Crystal & Case & Functional & Remark & Energy change on moving the solute from a substitutional site in bulk RhAl to the segregation site [eV] \\
\hline
Ti substituting for Al at the Σ3 (112)[1$\bar{1}$0] symmetric tilt grain boundary in RhAl with the CsCl structure & Al-site substitution at the site of greatest compression, GB area per solute 0.87 nm² & r²SCAN & not checked against measurements & -0.23 \\